First-principles data

According to ωB97M-V/C-PCM//B3LYP-D4, the aqueous cleavage of the Si-O bond of Si(OH)F2-OSiH3 (a cluster model of SiO2) by HF with H3O⁺ (3 further explicit waters, etchant at 1 mol/L, its parts already together, associative path) (remark: this method missed its lab check) has a reactant-complex free energy at 25 °C, referenced to the free reactants of 32.9 kJ/mol, a first transition-state free energy with respect to infinitely separated reactants (silicon–fluorine bond formation and hydrogen transfer, 25 °C) of 58.2 kJ/mol, a ΔG of the first intermediate (adduct) vs. separated reactants at 25 °C of 39.5 kJ/mol, a Gibbs free energy of the second transition state (H transfer) relative to the separated reactants at 25 °C of 43.3 kJ/mol, a Gibbs energy ΔG of the 2nd intermediate (addition complex) relative to the infinitely separated reactants at 25 °C of 31.7 kJ/mol and a ΔG(TS3, Si–O cleavage) vs. separated reactants at 25 °C of 35.2 kJ/mol.
According to DLPNO-CCSD(T)/CBS//B3LYP-D4 plus ωB97M-V/SMD solvation, the reaction of the F⁻ ion with Si(SiH₃)(OH)₂-H (a cluster model of Si) in water that breaks the Si-H bond (3 additional explicit H₂O, etchant at 1 mol L⁻¹, associative reaction path) (remark: this method missed its lab check) has a reactant-complex free energy at 25 °C, referenced to the free reactants of 19.3 kJ/mol, a free energy of the Si–F bond-forming transition state TS1 relative to the isolated reactants at 25 °C of 38.4 kJ/mol, a ΔG of the first intermediate (adduct) vs. separated reactants at 25 °C of 29.6 kJ/mol, a G(TS2) − G(separated reactants) for the Si–H bond-breaking step at 25 °C of 73.9 kJ/mol, a ΔG of the second intermediate vs. separated reactants (bond broken, new group bound to the center, 25 °C) of 69.9 kJ/mol and a Gibbs free energy of TS3 (H transfer) relative to the separated reactants at 25 °C of 79.0 kJ/mol.
At the ωB97M-V/C-PCM//B3LYP-D4 level, the aqueous cleavage of the Ga-O bond of Ga(OH)2(H2O)-OZn(OH)(H2O)2 (a cluster model of an oxide of In, Ga, Zn or Sn, such as IGZO or ITO) by water (3 extra explicit H2O, pure water, hydrolysis reaction) (remark: this method missed its lab check; includes the metal's uptake of water; the metal may hold too few waters; forms with a further bridge, which can be much lower, were left out) shows a reactant-complex free energy at 25 °C, referenced to the free reactants of -11.7 kJ/mol, a free energy barrier to Ga–O bond breaking measured from the isolated reactants at 25 °C of 42.0 kJ/mol and a G_rel of the product complex (25 °C, reference: infinitely separated reactants) of -2.2 kJ/mol.
According to PBE0-D3(BJ)/SMD//B3LYP-D4, the rupture of the Si–O bond of the HSQ model compound SiH(OH)₂–OSiH₃ by the F⁻ anion in aqueous media (3 additional explicit H₂O, etchant at 1 mol L⁻¹, associative reaction path) (remark: this method missed its lab check) has a reactant-complex free energy at 25 °C, referenced to the free reactants of 11.8 kJ/mol, a free energy of the Si–F bond-forming transition state TS1 relative to the isolated reactants at 25 °C of 39.0 kJ/mol, a ΔG(separated reactants → intermediate adduct) at 25 °C of 25.9 kJ/mol, a G(TS2) − G(separated reactants) for the Si–O bond-breaking step at 25 °C of 51.6 kJ/mol and a G_rel of the product complex (25 °C, reference: infinitely separated reactants) of 28.5 kJ/mol.
At the ωB97M-V/C-PCM//B3LYP-D4 level, the aqueous cleavage of the Sn-O bond of Sn(OH)2F-OSn(OH)3 (a cluster model of SnO2) by F⁻ (3 further explicit waters, etchant at 1 mol/L, a path on which the metal first binds the new group) (remark: this method missed its lab check; includes the metal's uptake of water; the metal may hold too few waters; forms with a further bridge, which can be much lower, were left out) shows a reactant-complex free energy at 25 °C, referenced to the free reactants of -120.2 kJ/mol, a free energy of the Sn–F bond-forming transition state TS1 relative to the isolated reactants at 25 °C of -104.4 kJ/mol, a ΔG(separated reactants → intermediate) at 25 °C, with the bond still intact and a new ligand other than water on the metal of -168.5 kJ/mol, a G(TS2) − G(separated reactants) for the Sn–O bond-breaking step at 25 °C of -116.4 kJ/mol and a G_rel of the product complex (25 °C, reference: infinitely separated reactants) of -129.3 kJ/mol.
According to ωB97M-V/SMD//B3LYP-D4, the aqueous cleavage of the Si-O bond of SiH2(OSiH3)-OSiH3 (a cluster model of hydrogen silsesquioxane) by HF (3 further explicit waters, etchant at 1 mol/L, associative path) (remark: this method missed its lab check) has a reactant-complex free energy at 25 °C, referenced to the free reactants of 33.0 kJ/mol, a relative Gibbs free energy of TS1 (Si-F bond forming and 2 H transfers, 25 °C, separated reactants set to zero) of 50.9 kJ/mol, a ΔG(separated reactants → intermediate adduct) at 25 °C of 46.7 kJ/mol, a G_rel of the second TS (Si–O bond rupture with 2 H transfers, 25 °C, isolated reactants = 0) of 47.3 kJ/mol and a G_rel of the product complex (25 °C, reference: infinitely separated reactants) of 23.9 kJ/mol.
According to LC-ωPBE-D3(BJ)/SMD//B3LYP-D4, the wet-chemical oxidation of the germanium–silicon bond in Ge(SiH₃)₂F–SiH₃ (SiGe cluster model) by aqueous peracetic acid (with 3 extra water molecules treated explicitly, 1 mol L⁻¹ etchant, oxidation via a multistep mechanism) (remark: this method missed its lab check) has a reactant-complex free energy at 25 °C, referenced to the free reactants of 20.0 kJ/mol, a first transition-state free energy with respect to infinitely separated reactants (silicon–oxygen bond formation and hydrogen transfer, 25 °C) of 76.8 kJ/mol, a relative Gibbs energy of the intermediate (bond unbroken, 25 °C, separated reactants = 0) of 81.6 kJ/mol, a Gibbs energy of the second transition state relative to the separated reactants (Ge-O forms, Ge-Si breaks, O-O breaks and H transfer, 25 °C) of 103.6 kJ/mol and a G_rel of the product complex (25 °C, reference: infinitely separated reactants) of -423.2 kJ/mol.
According to ωB97M-V/C-PCM//B3LYP-D4, the breaking of the Si-O bond in a cluster model of SiO₂, Si(OSiH₃)(OH)₂-OSiH₃, on reaction with OH⁻ in the aqueous phase (3 additional explicit H₂O, etchant at 1 mol L⁻¹, associative reaction path) (remark: this method missed its lab check) has a reactant-complex free energy at 25 °C, referenced to the free reactants of -17.4 kJ/mol, a first transition-state free energy with respect to infinitely separated reactants (silicon–oxygen bond formation and hydrogen transfer, 25 °C) of 34.5 kJ/mol, a ΔG(separated reactants → intermediate adduct) at 25 °C of -3.8 kJ/mol, a G(TS2) − G(separated reactants) for the Si–O bond-breaking step at 25 °C of 23.3 kJ/mol and a G_rel of the product complex (25 °C, reference: infinitely separated reactants) of -21.9 kJ/mol.
At the ωB97M-V/SMD//B3LYP-D4 level, the aqueous cleavage of the In-O bond of [In(OH)3-OSi(OH)3]⁻ (a cluster model of a silicate of In) by F⁻ (3 extra explicit H2O, [etchant] = 1 M, incoming ligand coordinates to the metal first) (remark: this method missed its lab check; continuum solvation is poor at so high a charge; includes the metal's uptake of water; the metal may hold too few waters; forms with a further bridge, which can be much lower, were left out) shows a reactant-complex free energy at 25 °C, referenced to the free reactants of 14.6 kJ/mol, a free energy of the In–F bond-forming transition state TS1 relative to the isolated reactants at 25 °C of 27.6 kJ/mol, a ΔG(INT1) at 25 °C relative to separated reactants (scissile bond intact, incoming non-water ligand coordinated to the metal) of 8.0 kJ/mol, a ΔG(TS2, 2 H transfers) vs. separated reactants at 25 °C of 41.1 kJ/mol, a G(INT2) − G(separated reactants) at 25 °C (bond intact, new non-aqua ligand on the metal) of 33.8 kJ/mol and a ΔG(TS3, In–O cleavage) vs. separated reactants at 25 °C of 39.0 kJ/mol.
According to r2SCAN-D4/SMD//B3LYP-D4, the wet-etch step in which aqueous F⁻ breaks the Sc-O bond of the Sc₂O₃ cluster model Sc(OH)F(H₂O)-OSc(OH)₂(H₂O) (3 extra explicit H2O, [etchant] = 1 M, incoming ligand coordinates to the metal first) (remark: this method missed its lab check; includes the metal's uptake of water; the metal may hold too few waters; forms with a further bridge, which can be much lower, were left out) has a reactant-complex free energy at 25 °C, referenced to the free reactants of -63.9 kJ/mol, a free energy of the Sc–F bond-forming transition state TS1 relative to the isolated reactants at 25 °C of -31.3 kJ/mol, a ΔG(separated reactants → intermediate) at 25 °C, with the bond still intact and a new ligand other than water on the metal of -90.5 kJ/mol, a G(TS2) − G(separated reactants) for the Sc–O bond-breaking step at 25 °C of -46.5 kJ/mol and a G_rel of the product complex (25 °C, reference: infinitely separated reactants) of -65.7 kJ/mol.
According to LC-ωPBE-D3(BJ)/SMD//B3LYP-D4, the NH₃-aided aqueous reaction of water with the InAs model cluster In(OH)₂(H₂O)-AsH₂ that breaks the In–As bond (3 extra explicit H2O, [etchant] = 1 M, incoming ligand coordinates to the metal first) (remark: this method missed its lab check; includes the metal's uptake of water; the metal may hold too few waters) has a reactant-complex free energy at 25 °C, referenced to the free reactants of -11.6 kJ/mol, a free energy of the In–N bond-forming transition state TS1 relative to the isolated reactants at 25 °C of 8.9 kJ/mol, a ΔG(INT1) at 25 °C relative to separated reactants (scissile bond intact, incoming non-water ligand coordinated to the metal) of -24.1 kJ/mol, a ΔG(TS2, 3 H transfers) vs. separated reactants at 25 °C of 70.0 kJ/mol, a G(INT2) − G(separated reactants) at 25 °C (bond intact, new non-aqua ligand on the metal) of 15.2 kJ/mol and a ΔG(TS3, In–N cleavage) vs. separated reactants at 25 °C of 50.5 kJ/mol.
According to PBE0-D3(BJ)/SMD//B3LYP-D4, HF-induced Ge-Ge bond breaking in GeH₂(OH)-GeH₃ (a germanium cluster model) in water (3 additional explicit H₂O, etchant at 1 mol L⁻¹, associative reaction path) (remark: this method missed its lab check) has a reactant-complex free energy at 25 °C, referenced to the free reactants of 13.1 kJ/mol, a relative Gibbs free energy of TS1 (Ge-F bond forming and 4 H transfers, 25 °C, separated reactants set to zero) of 63.4 kJ/mol, a ΔG of the first intermediate (adduct) vs. separated reactants at 25 °C of 14.2 kJ/mol, a ΔG of the second intermediate vs. separated reactants (bond broken, new group bound to the center, 25 °C) of 139.5 kJ/mol and a G_rel of the product complex (25 °C, reference: infinitely separated reactants) of 14.8 kJ/mol.
According to ωB97M-V/SMD//B3LYP-D4, the aqueous cleavage of the Si-Si bond of Si(SiH3)(PH2)(OH)-SiH3 (a cluster model of silicon with phosphorus) by water (3 additional explicit water molecules, pure water, associative mechanism) (remark: this method missed its lab check) has a reactant-complex free energy at 25 °C, referenced to the free reactants of 16.2 kJ/mol, a ΔG(separated reactants → intermediate adduct) at 25 °C of 99.2 kJ/mol, a ΔG‡ of TS2 for Si–Si scission with 2 H transfers at 25 °C, measured from the separated reactants of 108.9 kJ/mol and a G_rel of the product complex (25 °C, reference: infinitely separated reactants) of -79.2 kJ/mol.
At the PBE0-D3(BJ)/SMD//B3LYP-D4 level, the aqueous cleavage of the Ge-Si bond of GeH2(OH)-SiH3 (a cluster model of SiGe) by OH⁻ (3 further explicit waters, etchant at 1 mol/L, associative path) (remark: this method missed its lab check) shows a reactant-complex free energy at 25 °C, referenced to the free reactants of 12.1 kJ/mol, a first transition-state free energy with respect to infinitely separated reactants (germanium–oxygen bond formation and hydrogen transfer, 25 °C) of 40.8 kJ/mol, a ΔG of the first intermediate (adduct) vs. separated reactants at 25 °C of 35.8 kJ/mol, a G(TS2) − G(separated reactants) for the Ge–Si bond-breaking step at 25 °C of 90.6 kJ/mol, a ΔG of the second intermediate vs. separated reactants (bond broken, new group bound to the center, 25 °C) of 73.6 kJ/mol and a Gibbs free energy of TS3 (H transfer) relative to the separated reactants at 25 °C of 81.2 kJ/mol.
At the PBE0-D3(BJ)/SMD//B3LYP-D4 level, the reaction of the F⁻ ion with SiH(SiH₃)₂-H (a cluster model of Si) in water that breaks the Si-H bond (no further explicit waters, etchant at 1 mol/L) (remark: this method missed its lab check; with so few waters the separated reactants lie too high, so the etchant seems too reactive) shows a reactant-complex free energy at 25 °C, referenced to the free reactants of 16.8 kJ/mol and a G_rel of the product complex (25 °C, reference: infinitely separated reactants) of 71.3 kJ/mol.
According to PBE0-D3(BJ)/SMD//B3LYP-D4, the aqueous cleavage of the Hf-O bond of Hf(OH)3-OSi(OH)3 (a cluster model of a silicate of Hf) by HF (3 further explicit waters, etchant at 1 mol/L, a path on which the metal first binds the new group) (remark: this method missed its lab check; includes the metal's uptake of water; the metal may hold too few waters; forms with a further bridge, which can be much lower, were left out) has a reactant-complex free energy at 25 °C, referenced to the free reactants of -48.7 kJ/mol, a free energy of the Hf–F bond-forming transition state TS1 relative to the isolated reactants at 25 °C of 0.7 kJ/mol, a ΔG(INT1) at 25 °C relative to separated reactants (scissile bond intact, incoming non-water ligand coordinated to the metal) of -73.8 kJ/mol, a ΔG(TS2, 2 H transfers) vs. separated reactants at 25 °C of -42.5 kJ/mol, a G(INT2) − G(separated reactants) at 25 °C (bond intact, new non-aqua ligand on the metal) of -43.3 kJ/mol and a ΔG(TS3, Hf–O cleavage) vs. separated reactants at 25 °C of -19.5 kJ/mol.
At the PBE0-D3(BJ)/SMD//B3LYP-D4 level, the breaking of the germanium-hydrogen bond in Ge(SiH₃)₂(OH)-H (a molecular model of SiGe) by the F⁻ ion in water (3 additional explicit H₂O, etchant at 1 mol L⁻¹, associative reaction path) (remark: this method missed its lab check) shows a reactant-complex free energy at 25 °C, referenced to the free reactants of 23.0 kJ/mol, a ΔG(separated reactants → intermediate adduct) at 25 °C of 49.5 kJ/mol, a free-energy change at 25 °C on going from the separated reactants to the second transition state (in which Ge–H breaks and 2 H transfers occur) of 137.5 kJ/mol and a G_rel of the product complex (25 °C, reference: infinitely separated reactants) of 43.1 kJ/mol.
At the r2SCAN-D4/SMD//B3LYP-D4 level, the cleavage of the Si–Si bond in the Si cluster model SiH₂(OH)-SiF₃ by aqueous HF₂⁻ (3 additional explicit H₂O, etchant at 1 mol L⁻¹, associative reaction path) (remark: this method missed its lab check) shows a reactant-complex free energy at 25 °C, referenced to the free reactants of 1.5 kJ/mol, a free energy of the Si–F bond-forming transition state TS1 relative to the isolated reactants at 25 °C of 19.9 kJ/mol, a ΔG of the first intermediate (adduct) vs. separated reactants at 25 °C of 0.6 kJ/mol, a free energy of the Si–Si cleavage transition state TS2 at 25 °C relative to the reactants at infinite separation of 17.1 kJ/mol, a ΔG of the second intermediate vs. separated reactants (bond broken, new group bound to the center, 25 °C) of 9.5 kJ/mol and a Gibbs energy at 25 °C of the third activated complex (formation of the Si–F bond and transfer of hydrogen) taking the separated reactants as zero of 26.0 kJ/mol.
At the ωB97M-V/SMD//B3LYP-D4 level, the aqueous cleavage of the Ta-O bond of TaO(OH)2-OTaO(OH)2 (a cluster model of Ta2O5) by F⁻ (3 further explicit waters, etchant at 1 mol/L, a path on which the metal first binds the new group) (remark: this method missed its lab check; includes the metal's uptake of water; the metal may hold too few waters; forms with a further bridge, which can be much lower, were left out) shows a reactant-complex free energy at 25 °C, referenced to the free reactants of -57.1 kJ/mol, a free energy of the Ta–F bond-forming transition state TS1 relative to the isolated reactants at 25 °C of -43.1 kJ/mol, a ΔG(separated reactants → intermediate) at 25 °C, with the bond still intact and a new ligand other than water on the metal of -94.5 kJ/mol, a G(TS2) − G(separated reactants) for the Ta–O bond-breaking step at 25 °C of -37.4 kJ/mol and a G_rel of the product complex (25 °C, reference: infinitely separated reactants) of -70.6 kJ/mol.
According to ωB97M-V/SMD//B3LYP-D4, H₃O⁺-assisted HF attack on SiH₂(NH₂)–NHSiH₃ (molecular model of hydrogen-rich SiN_x or polysilazane) in water with cleavage of the Si–N bond (associative route in 1 M pre-associated etchant with 3 extra explicit solvent waters) (remark: this method missed its lab check) has a reactant-complex free energy at 25 °C, referenced to the free reactants of -23.4 kJ/mol, a ΔG of the first intermediate (adduct) vs. separated reactants at 25 °C of -27.6 kJ/mol, a ΔG(TS2, 4 H transfers) vs. separated reactants at 25 °C of -8.3 kJ/mol, a Gibbs energy ΔG of the 2nd intermediate (addition complex) relative to the infinitely separated reactants at 25 °C of -59.6 kJ/mol, a Gibbs energy at 25 °C of the third activated complex (formation of the Si–F bond and transfer of hydrogen) taking the separated reactants as zero of -38.7 kJ/mol and a free energy of adduct intermediate IM3 with respect to the isolated reactants at 25 °C of -73.2 kJ/mol.
At the ωB97M-V/C-PCM//B3LYP-D4 level, the aqueous cleavage of the Ge-N bond of Ge(OH)3-NH2 (a cluster model of the oxidised surface of a nitride of Ge) by water (3 further explicit waters, in pure water, associative path) (remark: this method missed its lab check) shows a reactant-complex free energy at 25 °C, referenced to the free reactants of 10.3 kJ/mol, a relative Gibbs free energy of TS1 (Ge-O bond forming and 2 H transfers, 25 °C, separated reactants set to zero) of 42.9 kJ/mol, a ΔG(separated reactants → intermediate adduct) at 25 °C of -9.1 kJ/mol, a G(TS2) − G(separated reactants) for the Ge–N bond-breaking step at 25 °C of 0.5 kJ/mol and a G_rel of the product complex (25 °C, reference: infinitely separated reactants) of -16.1 kJ/mol.
At the LC-ωPBE-D3(BJ)/SMD//B3LYP-D4 level, Si–F bond scission by OH⁻(aq) in the SiH₂(SiH₃)–F cluster representing a halogen-etched Si surface (3 additional explicit H₂O, etchant at 1 mol L⁻¹, associative reaction path) (remark: this method missed its lab check) shows a reactant-complex free energy at 25 °C, referenced to the free reactants of 36.7 kJ/mol, a ΔG(separated reactants → intermediate adduct) at 25 °C of -16.8 kJ/mol, a G(TS2) − G(separated reactants) for the Si–F bond-breaking step at 25 °C of -10.2 kJ/mol and a G_rel of the product complex (25 °C, reference: infinitely separated reactants) of -32.2 kJ/mol.
According to r2SCAN-D4/SMD//B3LYP-D4, the aqueous cleavage of the Si-H bond of SiH(SiH3)2-H (a cluster model of silicon) by OH⁻ (3 further explicit waters, etchant at 1 mol/L, associative path) (remark: this method missed its lab check) has a reactant-complex free energy at 25 °C, referenced to the free reactants of 29.4 kJ/mol, a free energy of the Si–O bond-forming transition state TS1 relative to the isolated reactants at 25 °C of 45.8 kJ/mol, a ΔG of the first intermediate (adduct) vs. separated reactants at 25 °C of 36.0 kJ/mol, a G(TS2) − G(separated reactants) for the Si–H bond-breaking step at 25 °C of 63.6 kJ/mol, a ΔG of the second intermediate vs. separated reactants (bond broken, new group bound to the center, 25 °C) of 50.3 kJ/mol and a G_rel of the product complex (25 °C, reference: infinitely separated reactants) of -61.5 kJ/mol.
At the ωB97M-V/C-PCM//B3LYP-D4 level, the wet-etch step in which aqueous F⁻ breaks the Si-Ge bond of the SiGe cluster model SiH(OH)₂-GeH₃ (3 additional explicit H₂O, etchant at 1 mol L⁻¹, associative reaction path) (remark: this method missed its lab check) shows a reactant-complex free energy at 25 °C, referenced to the free reactants of 9.3 kJ/mol, a free energy of the Si–F bond-forming transition state TS1 relative to the isolated reactants at 25 °C of 34.2 kJ/mol, a ΔG of the first intermediate (adduct) vs. separated reactants at 25 °C of 21.5 kJ/mol, a ΔG of the second intermediate vs. separated reactants (bond broken, new group bound to the center, 25 °C) of -14.8 kJ/mol, a Gibbs free energy of TS3 (H transfer) relative to the separated reactants at 25 °C of -0.4 kJ/mol and a G_rel of the product complex (25 °C, reference: infinitely separated reactants) of -71.8 kJ/mol.
According to ωB97M-V/C-PCM//B3LYP-D4, Ge–Si bond oxidation in Ge(SiH₃)F₂-SiH₃ (SiGe cluster model) by aqueous H₂O₂ (with 3 extra water molecules treated explicitly, 1 mol L⁻¹ etchant, oxidation via a multistep mechanism) (remark: this method missed its lab check) has a reactant-complex free energy at 25 °C, referenced to the free reactants of 20.1 kJ/mol, a Gibbs energy of the first transition state relative to the separated reactants (Si-O forms, Ge-Si breaks and H transfer, 25 °C) of 60.2 kJ/mol, a ΔG of INT relative to isolated reactants at 25 °C (bond broken, vacated site empty) of 36.4 kJ/mol and a Gibbs energy of the second transition state relative to the separated reactants (Ge-O forms, O-O breaks and H transfer, 25 °C) of 80.1 kJ/mol.
According to ωB97M-V/SMD//B3LYP-D4, the aqueous oxidation of the Si-Si bond of SiH3-SiH3 (a cluster model of silicon) by H2O2 (3 further explicit waters, etchant at 1 mol/L, multistep oxidation) (remark: this method missed its lab check) has a reactant-complex free energy at 25 °C, referenced to the free reactants of 27.5 kJ/mol, a relative Gibbs free energy of TS1 (Si-O bond forming and 2 H transfers, 25 °C, separated reactants set to zero) of 106.0 kJ/mol, a ΔG(separated reactants → intermediate adduct) at 25 °C of 106.0 kJ/mol, a G_rel of TS2 (Si–O formation + Si–Si scission + O–O scission + H transfer, 25 °C, zero at isolated reactants) of 137.9 kJ/mol and a G_rel of the product complex (25 °C, reference: infinitely separated reactants) of -474.6 kJ/mol.
At the PBE0-D3(BJ)/SMD//B3LYP-D4 level, the aqueous cleavage of the Si-O bond of Si(OH)3-OSi(OH)3 (a cluster model of SiO2) by acid hydrolysis with H3O⁺ (4 further explicit waters, etchant at 1 mol/L, associative path) (remark: this method missed its lab check; probably too high, as the hydronium must stay beside the bond) shows a reactant-complex free energy at 25 °C, referenced to the free reactants of 2.5 kJ/mol, a free energy of the Si–O bond-forming transition state TS1 relative to the isolated reactants at 25 °C of 65.1 kJ/mol, a ΔG of the first intermediate (adduct) vs. separated reactants at 25 °C of 58.7 kJ/mol, a Gibbs energy ΔG of the 2nd intermediate (addition complex) relative to the infinitely separated reactants at 25 °C of 73.7 kJ/mol, a free energy of adduct intermediate IM3 with respect to the isolated reactants at 25 °C of 80.6 kJ/mol and a free energy of the Si–O bond-breaking transition state TS4 relative to the isolated reactants at 25 °C of 82.0 kJ/mol.
At the ωB97M-V/SMD//B3LYP-D4 level, the aqueous cleavage of the Ge-O bond of Ge(OH)3-OSiH3 (a cluster model of SiGe's oxide) by HF2⁻ with NH4⁺ (associative route in 1 M pre-associated etchant with 3 extra explicit solvent waters) (remark: this method missed its lab check) shows a reactant-complex free energy at 25 °C, referenced to the free reactants of 16.3 kJ/mol, a free energy of the Ge–F bond-forming transition state TS1 relative to the isolated reactants at 25 °C of 28.5 kJ/mol, a ΔG of the first intermediate (adduct) vs. separated reactants at 25 °C of 8.3 kJ/mol, a Gibbs energy ΔG of the 2nd intermediate (addition complex) relative to the infinitely separated reactants at 25 °C of 17.1 kJ/mol and a G_rel of the product complex (25 °C, reference: infinitely separated reactants) of -7.7 kJ/mol.
At the r2SCAN-D4/SMD//B3LYP-D4 level, the aqueous oxidation of the Ge-Ge bond of GeH2(GeH3)-GeH3 (a cluster model of germanium) by H2O2 with NH3 (3 further explicit waters, etchant at 1 mol/L, its parts already together, one-step oxidation) (remark: this method missed its lab check) shows a reactant-complex free energy at 25 °C, referenced to the free reactants of 24.4 kJ/mol, a Gibbs energy of the transition state relative to the separated reactants (2 Ge-O bonds form, Ge-Ge breaks and O-O breaks, 25 °C) of 103.5 kJ/mol and a G_rel of the product complex (25 °C, reference: infinitely separated reactants) of -309.1 kJ/mol.
At the ωB97M-V/C-PCM//B3LYP-D4 level, the aqueous cleavage of the Ge-Si bond of GeH2(OH)-SiH3 (a cluster model of SiGe) by water (3 further explicit waters, in pure water, direct path with no adduct) (remark: this method missed its lab check) shows a reactant-complex free energy at 25 °C, referenced to the free reactants of 13.5 kJ/mol, a ΔG(separated reactants → TS1) at 25 °C for Ge–Si cleavage with Ge–O formation and H transfer of 177.4 kJ/mol, a Gibbs free energy of the intermediate (bond cleaved, new group on the central atom) relative to the separated reactants at 25 °C of 162.9 kJ/mol and a G_rel of the product complex (25 °C, reference: infinitely separated reactants) of -2.8 kJ/mol.
According to LC-ωPBE-D3(BJ)/SMD//B3LYP-D4, the aqueous cleavage of the Si-O bond of Si(OH)3-OSi(OH)3 (a cluster model of SiO2) by water (helped by acetic acid) (3 further explicit waters, etchant at 1 mol/L, associative path) (remark: this method missed its lab check) has a reactant-complex free energy at 25 °C, referenced to the free reactants of 4.7 kJ/mol, a relative Gibbs free energy of TS1 (Si-O bond forming and 2 H transfers, 25 °C, separated reactants set to zero) of 71.1 kJ/mol, a ΔG of the first intermediate (adduct) vs. separated reactants at 25 °C of 66.4 kJ/mol, a ΔG(TS2, 2 H transfers) vs. separated reactants at 25 °C of 81.8 kJ/mol, a Gibbs energy ΔG of the 2nd intermediate (addition complex) relative to the infinitely separated reactants at 25 °C of 71.1 kJ/mol and a G_rel of the product complex (25 °C, reference: infinitely separated reactants) of 24.9 kJ/mol.
At the DLPNO-CCSD(T)/CBS//B3LYP-D4 plus ωB97M-V/SMD solvation level, Si–Si bond cleavage in the silicon cluster model Si(SiH₃)F₂-SiH₃ by HF with HCl in aqueous solution (associative route in 1 M pre-associated etchant with 3 extra explicit solvent waters) (remark: this method missed its lab check) shows a reactant-complex free energy at 25 °C, referenced to the free reactants of 23.9 kJ/mol, a first transition-state free energy with respect to infinitely separated reactants (silicon–fluorine bond formation and hydrogen transfer, 25 °C) of 48.1 kJ/mol, a ΔG(separated reactants → intermediate adduct) at 25 °C of 42.4 kJ/mol, a relative Gibbs free energy of transition state 2 at 25 °C (Si–Si bond cleavage and H transfer, separated reactants taken as zero) of 112.8 kJ/mol and a G_rel of the product complex (25 °C, reference: infinitely separated reactants) of -102.8 kJ/mol.